Calculations on the B_i defect in c-boron nitride (charge -1, Cs but nearly C2v symmetry, local vibrational mode: the 3rd highest of 3) with DFT (r2SCAN) yield an isotope shift of the harmonic wavenumber (¹⁰B in place of ¹¹B at the defect's B) of 39.4 cm-1.
With rev-vdW-DF2 with HSE06 band edges, we obtain for N on O's site in MgZnO2 (Pmc21) (an ordered alloy, on the 2a site with 2 Mg + 2 Zn neighbours at a mean 1.98 Å, with the pure elements as reservoirs) (remark: not checked against measurements) a formation energy with Fermi level in mid gap of 5.34 eV and a most stable charge with Fermi level in mid gap of 0.00 e.
Calculations on a single Cu adatom on Ge-substituted Al(111) (Ge in 1/4 of the top layer) with transition-state theory on RPBE with r2SCAN+rVV10's prefactor (remark: not checked against measurements; the adatom is metastable, as it's lower once it enters or rearranges the surface; the added element's arrangement is assumed; only a scale, as the barrier is under 3 kT) yield a rate per path of exchange with a surface atom (250 °C) of 1.5e+11 s⁻¹ and a rate per path of exchange with a surface atom (400 °C) of 2.8e+11 s⁻¹.
Calculations on the reaction Si-OH + H2S → Si-SH + H2O of one molecule with one Si-OH bond in OH-containing amorphous SiO2 (OH/Si molar ratio 1/6, cell composition Si36O75H6) (single typical site, bond length 1.61 Å, target Si coordination: 4 O, leaving O coordination: 1 H and 1 Si, angle to the bond at O: 117°) with transition-state theory on r2SCAN+rVV10 (remark: not checked against measurements; the glass is a bond-switching model; the highest of 2 saddles; a higher saddle may lie on the way; no tunnelling or back reaction) yield a log10 of the prefactor in s⁻¹ (including the zero-point term, 25 °C) of 11.3, a log10 of the rate constant in s⁻¹ (once the molecule is beside the bond, 400 °C) of -1.9, a log10 of the rate per bond in s⁻¹ (in equilibrium with the gas at 1 bar, 400 °C) of -8.1, a log10 of the prefactor in s⁻¹ (including the zero-point term, 400 °C) of 11.8, a log10 of the rate constant in s⁻¹ (once the molecule is beside the bond, 900 °C) of 4.1 and a log10 of the rate per bond in s⁻¹ (in equilibrium with the gas at 1 bar, 900 °C) of -2.4.
Calculations on Si–Si bond rupture in aqueous medium with NH2O⁻ as the etching species (silicon represented by the cluster SiH(SiH3)F–SiH3) (3 extra explicit H2O, [etchant] = 1 M, associative pathway) with ωB97M-V/C-PCM//B3LYP-D4 (remark: this method missed its lab check; the change with temperature is unreliable) yield a log10 of the Eyring rate per bond in s⁻¹ (80 °C, 1 mol/L of etchant) of 5.6.
Calculations on an O atom (bonded to 3 In and 1 Ga; 3.42 Å from the defect) at an O vacancy holding one H (charge +1; as H on metal; the missing O was bonded to 4 In; nearest metals In at 2.1 Å, In at 2.1 Å, In at 2.4 Å, In at 2.5 Å and Ga at 3.4 Å) in amorphous ternary oxide containing indium and gallium in a mole ratio of 2 to 1 with HSE06 on r2SCAN geometries (remark: such values missed their lab check; a learned potential made the glass) yield a quadrupole coupling C_Q of ¹⁷O of 3.58 MHz.
Calculations on the etch step SOCl2(g) → Cl (on 1 Hf) + SOCl (on 1 Hf and 1 O), with the surface's O-Hf formed, and Hf-O parted (SOCl2 breaking its S-Cl bond) on bare a-HfO2 slab (1.19 nm^2 surface supercell) with transition-state theory on RPBE//r2SCAN+rVV10 (remark: not checked against measurements; one patch of a glass that a learned potential made) yield a log10 of the rate of crossing the barrier in s⁻¹ (from the gas at 1 Torr, per free site, 600 °C) of -1.3, a log10 of the rate constant of crossing the barrier in s⁻¹ (from the adsorbed state, 25 °C) of 3.8, a log10 of the rate constant of crossing the barrier in s⁻¹ (from the adsorbed state, 250 °C) of 7.3 and a log10 of the rate constant of crossing the barrier in s⁻¹ (from the adsorbed state, 600 °C) of 9.2.
Calculations on a surface O atom (bonded to Si, and to Sb of the adsorbate; 0.4 Å below the adsorbate-free surface's top heavy atom) beside the adsorbed product of the step O-SbCl2* + H2O → O-SbCl(OH)* + HCl (earlier: SbCl3 binds at O-H and loses Cl as HCl) on α-cristobalite SiO2(101) with 4.9 Q³ silanols/nm² (surface coverage 0.61 nm⁻²) with PBEsol ΔSCF on r2SCAN+rVV10 geometries (remark: its lab check passed, but had no case like this; the product may have lower forms; less sure, as electrons probably drifted into a level that the hole pulls down) yield a core-level O 1s binding energy (from the vacuum level of the adsorbate-free surface, calibrated to one measured line) of 537.24 eV and a core-level O 1s binding-energy shift (relative to the substrate's own line) of -0.71 eV.
Calculations on randomly placed Ni atoms on Al sites in Ni3Al (Pm-3m) (12.0 per 100 lattice sites, or 48% of the Al sites, begun with parallel moments) with r2SCAN on PBEsol geometries (remark: any ferromagnetism of this host is weak, and may not be real; this functional tends to overestimate metals' moments) yield a mean size of an atom's magnetic moment of 0.49 μB and a largest size of an atom's magnetic moment of 0.81 μB.
With rev-vdW-DF2, we obtain for the band of the W-F stretch of F bonded to W (one mode per cell) at the reacting site after the step WF6 → WF5* + F* on clean Mo(110) (supercell cross-section 1.1 nm²) (remark: the product may have lower forms) a mean length of the stretching bonds of 1.924 Å.
With r2SCAN-D4/SMD//B3LYP-D4, we obtain for the oxidation of the germanium model compound Ge(OH)F2–GeH3 at its Ge–Ge bond with AcOOH in water (1 M etchant, 3 extra explicit solvent waters, competing path to the lowest found, oxidation in multiple steps) (remark: this method missed its lab check; ωB97M-V's barriers for Ge and SiGe are far above those from measured etch rates) a Gibbs energy barrier at 25 °C (largest rise from the reactants or any minimum reached first) of 46.1 kJ/mol.
Calculations on an O atom (bonded to 1 Ga and 2 Zn; 2.81 Å from the defect) at interstitial H (charge +1; as a hydroxyl; nearest metals Ga at 2.3 Å, Zn at 2.4 Å, Ga at 2.4 Å, Ga at 2.6 Å and Zn at 2.7 Å) in amorphous ternary oxide containing gallium and zinc in a mole ratio of 1 to 2 with LAK on r2SCAN geometries (remark: such values missed their lab check; a learned potential made the glass) yield a quadrupole coupling C_Q of ¹⁷O of 4.29 MHz.
Calculations on an O vacancy with 2 added H near the interface of Al2O3 on As-terminated GaAs(001) (interface 1 (upper GaAs(001), As-terminated, against Al2O3) + 1.8 Å into a-Al2O3) with TASK (remark: one site in one model; a metastable level in HSE06; the passivant doesn't stay bonded at the defect; its depth differs with its charge; the same calculation in HSE06 missed its lab check) yield a transition level above valence band of GaAs (+2/+1) of 0.55 eV.
Calculations on Be-doped Si3Ge (P-4m2, 2.08% of Si sites substituted, 7.5×10²⁰ cm⁻³) (ordered-alloy crystal, periodically repeated neutral dopant, C2v site next to 2 Si and 2 Ge, fixed undoped r2SCAN cell, no spin–orbit coupling) with HSE06 on r2SCAN geometries (remark: not checked against measurements; another form is close in energy, and other methods may prefer it) yield a Fermi level below the valence band edge of 0.406 eV and a Fermi level below the conduction band edge of 1.167 eV.
Calculations on the gas-phase oxidative addition Rh(C2H4)2(acac) + HBr → RhH(C2H4)2(acac)Br (acac: acetylacetonate) with ωB97X-D3(BJ) yield a Hirshfeld charge on the Rh in the product of 0.41 e.
Calculations on the Ge_Zn defect in zincblende zinc(II) selenide (F-43m) (lowest-energy configuration for each charge state) with hybrid DFT (HSE06) (remark: not checked against measurements) yield a transition level above the valence band top at a hydrostatic volume change of -1.5% (+1/0) of 1.292 eV, a transition level above the valence band top at a hydrostatic volume change of +1.5% (+1/0) of 1.246 eV, a transition level above the valence band top at -2% biaxial strain in the (001) plane (+1/0) of 1.230 eV, a transition level above the valence band top at +2% biaxial strain in the (001) plane (+1/0) of 1.140 eV, a transition level above the valence band top at -1% strain under uniaxial stress along [110] (+1/0) of 1.227 eV and a transition level above the valence band top at +1% strain under uniaxial stress along [110] (+1/0) of 1.233 eV.